First-principles data

Na$_{2}$MgPo$_{2}$ [Ibam]; r2SCAN+rVV10; m*$_{h}$,∥c: 0.55 m0; hole effective mass along the b axis: 0.78 m0; m*$_{h}$,a: 2.7 m0
W$_{3}$Te$_{4}$Se$_{2}$ [P3m1]; r2SCAN+rVV10; effective mass of holes in the a–b plane: 0.52 m0
magnesium indium selenide (MgIn$_{2}$Se$_{4}$) [P$\bar{4}$2m]; r2SCAN+rVV10; effective mass of holes in the a–b plane: 0.94 m0; m*$_{h}$,∥c: 1.2 m0
Mg$_{2}$Co$_{3}$O$_{8}$ [P$\bar{1}$]; r2SCAN+U; hole mass 9° off [1$\bar{1}$0]: 7.3 m0; hole eff. mass (2° from ab-plane normal): 9.2 m0; effective mass of holes in the [110] direction: 15 m0